Within PBE+D3(BJ), the (110) facet of periclase (magnesia) (thickness t = 10.4 Å) is found to have a CBM depth below vacuum of 2.73 eV. Experiment gives MgO (rocksalt, Fm-3m) an electron affinity of 0.85 eV (300 K). The (010) surface of GaAl2P2As [Imm2] (3.9 Å film) was studied in LDA, where its CBM depth below vacuum equals 3.85 eV. The (010) facet of Ti2SnGeO8 [No. 71] (thickness t = 9.8 Å) was studied in r²SCAN, where its CBM depth below vacuum equals 6.27 eV. Within r2SCAN+D3(BJ), the (100) facet of HZO (HfZrO4) [No. 59] (thickness t = 7.2 Å) is found to have a CBM depth below vacuum of 2.05 eV. Within GGA-PBEsol, the (110) facet of half-Heusler TiNiSi (thickness t = 3.9 Å) is found to have a CBM depth below vacuum of 4.07 eV. The (001) surface of rock-salt PbSe [Fm-3m] (9.3 Å film) was studied in GGA-PBE, where its CBM depth below vacuum equals 3.81 eV. In experiments on PbSe (Fm-3m), the electron affinity is 4.2 eV. Within HSE, a 2D sheet of stannous oxide (SnO) [No. 31] (4 ML) is found to have a CBM depth below vacuum of 3.06 eV. In the lab, SnO (P4/nmm) shows an electron affinity of 3.8 eV (printed film about 4 nm thick, UPS). A 2D sheet of Ag4BrClI2 [No. 107] (number of layers: 1) was studied in PBE+D3(BJ) (remark: doubtful), where its CBM depth below vacuum equals 4.46 eV. The (110) facet of CaYAsS [No. 123] (thickness t = 5.7 Å) was studied in GGA-PBEsol, where its CBM depth below vacuum equals 3.47 eV. Within GGA-PBEsol, the (100) surface of LiGaSSe [Pmn21] (5.8 Å film) is found to have a CBM depth below vacuum of 3.96 eV. The (11-20) facet of ScGaN2 [No. 156] (thickness t = 10.2 Å) was studied in HSE, where its CBM depth below vacuum equals 2.10 eV. Within HSE06@PBE, the (11-20) facet of Ga2AlAs3 [No. 156] (thickness t = 10.2 Å) is found to have a CBM depth below vacuum of 4.02 eV.